Computed values

formula & space group & case & theory & remark & result \\
\hline
InAlS2 & R-3m & - & PBEsol & - & electronic DOS in a window of about ±0.2 eV centered on the Fermi energy 0.096 states/eV per atom; polycrystalline shear modulus in the Voigt-Reuss-Hill approximation 25.47 GPa; polycrystalline Young's modulus (Hill) 67.34 GPa; elastic stiffness coefficient c11 118.6 GPa; elastic stiffness coefficient c12 36.88 GPa; elastic stiffness coefficient c13 34.11 GPa \\
Hf3ScO2S2 & P3m1 & - & HSE12s & - & electronic DOS in a window of about ±0.2 eV centered on the Fermi energy 0.506 states/eV per atom \\
Mo8W & I4/mmm & under biaxial strain of +3.6% in the (100) plane, other dimensions fixed & r2SCAN+SOC & - & electronic DOS in a window of about ±0.2 eV centered on the Fermi energy 0.560 states/eV per atom \\
AlInHfY & P4mm & - & MS-B86bl & - & electronic DOS in a window of about ±0.2 eV centered on the Fermi energy 0.867 states/eV per atom \\
Al2CuRu & R3m & in the unit cell of AgCuAl2 & OFR2 & - & electronic DOS in a window of about ±0.2 eV centered on the Fermi energy 0.558 states/eV per atom \\
MoAs2 (molybdenum diarsenide) & C2/m & 20 GPa & optPBE-vdW & - & electronic DOS in a window of about ±0.2 eV centered on the Fermi energy 0.308 states/eV per atom \\
SnCdSTe & Pmm2 & in the unit cell of CdHgSTe & PBEsol+D3(BJ) & - & electronic DOS in a window of about ±0.2 eV centered on the Fermi energy 0.150 states/eV per atom \\
MnTiBa2Se6 & P-3m1 & (0001) biaxial strain, ε = +1.5% & r²SCAN & not the ground state & electronic DOS in a window of about ±0.2 eV centered on the Fermi energy 0.196 states/eV per atom; spin polarisation of the electronic states near the Fermi level 35.48 %; largest single-site spin moment (m_max) 3.283 μ_B; E_strained − E_unstrained 3.222 meV per atom; half-trace of the in-plane stress tensor (compression negative) 1.308 GPa \\
Ir4YSr & F-43m & in the unit cell of CaYIr4 & LDA & - & electronic DOS in a window of about ±0.2 eV centered on the Fermi energy 0.917 states/eV per atom \\
PtSeTe & C2/m & +2.25% shear, axes [010] and [001] & r2SCAN+SOC & - & electronic DOS in a window of about ±0.2 eV centered on the Fermi energy 0.344 states/eV per atom \\
YCoSi & P4/nmm & - & r2SCAN+SOC & - & electronic DOS in a window of about ±0.2 eV centered on the Fermi energy 0.574 states/eV per atom; largest single-site spin moment (m_max) 0.158 μ_B; max. abs. orbital moment on a single atom 0.003 μ_B \\
Al3Pd2Y & P6/mmm & under biaxial strain of +3% in the (10-10) plane, other dimensions fixed & PBEsol+SOC & - & electronic DOS in a window of about ±0.2 eV centered on the Fermi energy 0.435 states/eV per atom \\